DFT results

| Formula | Space group | System | Theory | Remark | WF [eV] | experiment |
|---|---|---|---|---|---|---|
| Ti2As (001) surface | I4/mmm, tetragonal | 7.0 Å film | DFT-PBEsol | - | 3.21 | - |
| Ag3Au2Mg2 (100) surface | C2/m, monoclinic | 4.4 Å film | DFT (r2SCAN) | - | 3.77 | - |
| TaZr3Se8 | R-3m, rhombohedral | ultrathin sheet, 2 layers | r2SCAN+rVV10 | - | 5.12 | - |
| HfTaAg | P4/nmm | (001) surface, 9.6 Å film | MS-PBEl | - | 4.07 | - |
| ZrHfCTe (11-20) surface | P-3m1, trigonal | 5.2 Å film | hybrid DFT (HSE06) | - | 3.85 | - |
| Sc6SiSe3S2 (010) surface | C2/m, monoclinic | 16.8 Å film | DFT-PBEsol | - | 3.03 | - |
| hexagonal C40 titanium disilicide (11-20) surface | - | 8.6 Å film | DFT (r2SCAN) | - | 4.07 | TiSi2 (Fddd): work function 4.1 eV |
| MgLa2Al | P4/mmm | (110) surface, 10.7 Å film | vdW-DF-cx | doubtful: the cells may differ in a second way, such as a distortion that only some of them made, so their differences needn't come from the stated change | 3.11 | - |
| Al4PtRh3 (110) surface | P4/mmm, tetragonal | 6.2 Å film | DFT (r2SCAN) | - | 4.87 | - |
| Ni3Pd4TiGe4 (001) surface | P-42m, tetragonal | 12.8 Å film | hybrid DFT (HSE06) | doubtful | 4.54 | - |
| K2NbCl6 (potassium hexachloroniobate(IV)) | P-3m1, trigonal | (10-10) facet, 11.9 Å film | DFT (r2SCAN) | - | 3.65 | - |
| ZnZr3N (110) surface | Cmcm, orthorhombic | 6.4 Å film | HSEsol | - | 3.23 | - |
| GaTi2 (001) surface | Cmcm, orthorhombic | 9.1 Å film | mBEEF | - | 4.32 | - |
| AlGaZn2Ca (100) surface | I-4m2, tetragonal | 6.1 Å film | r2SCAN+SOC | - | 3.79 | - |
| AlZnNi4 (100) surface | C2/m, monoclinic | 11.5 Å film | GAM | - | 4.32 | - |
| Ti2NiAl3 | - | (10-10) film, about 9 Å thick (on the ordered crystal's own axes), with Si for the outermost Al | hybrid DFT (HSE06) | doubtful | 3.99 | - |
| Zn4RhIrSi2 | - | slab model of the (11-20) surface, about 8 Å thick, with Pt for the outermost Ir | v2-sregTM | - | 4.73 | - |
| ReO3 | P6/mmm | (10-10) surface, 12.3 Å film | OFR2 | - | 6.41 | ReO3 (Pm-3m): work function 6.75 eV (polycrystalline thin film) |
| InCu2Ba (11-20) surface | R-3m, rhombohedral | 4.5 Å film | HISS+SOC | - | 3.04 | - |
| CuCo4Sc5 (110) surface | P4/mmm, tetragonal | 4.3 Å film | hybrid DFT (HSE06) | - | 3.10 | - |
| TiNiSnS3 | - | sheet | optB86b-vdW | - | 4.10 | - |
| VTi3 (010) surface | Cmcm, orthorhombic | 8.4 Å film | DFT-PBEsol | - | 4.06 | - |
| CoZrC (10-10) surface | P-62m, hexagonal | 15.4 Å film | DFT-PBEsol | - | 3.10 | - |
| BaPd8P2 | C2/m | (001) surface, 22.5 Å film | hybrid DFT (HSE06) | - | 4.78 | - |